Computed values

According to r²SCAN+rVV10, an AgHg2GaTe4(101) slab in I-42m (remark: perhaps lowered by a distortion) has a surface energy of 0.3 J/m².
According to r2SCAN, a La3Cu2In3(11-21) slab in P-62m has a surface energy of 0.9 J/m².
At the r2SCAN level, the (110) surface of GeBr2 in Fd-3m shows a surface energy of 0.1 J/m².
According to r2SCAN, a Nb2Fe(116) slab in I4/mmm has a surface energy of 2.5 J/m².
According to r2SCAN, an Au2Ga3Al(100) slab in P4/nmm has a surface energy of 1.0 J/m².
At the r2SCAN level, a ZrTi3CrMn3Fe4(11-1) slab in Cm shows a surface energy of 2.3 J/m².
At the r²SCAN+rVV10 level, a SrCaAu2As2(10-14) slab in P-6m2 shows a surface energy of 0.9 J/m².
At the r2SCAN level, a Sr2Pb2MnFeTaWO12(010) slab in Cc shows a surface energy of 1.3 J/m².
According to r2SCAN, the (010) surface of SrO2 in Cmmm has a surface energy of 0.1 J/m².
According to r2SCAN, a V5O6(10-1) slab in C2/m has a surface energy of 1.4 J/m².
According to r2SCAN, a (111) slab of LiCN (lithium cyanide) in Cmcm has a surface energy of 0.5 J/m².
At the r2SCAN level, a MoMn(210) slab in Pm-3m shows a surface energy of 2.4 J/m².
At the r2SCAN level, a BaFe2S4(310) slab in P4/nbm shows a surface energy of 0.4 J/m².
According to r2SCAN, a ZnGaAlAs2S(01-14) slab in P3m1 has a surface energy of 0.7 J/m².
At the r2SCAN level, a Cs4CI3(01-11) slab in R-3m shows a surface energy of 0.1 J/m².
According to r²SCAN+rVV10, the (21-30) surface of BiMnO3 in P63cm has a surface energy of 0.5 J/m².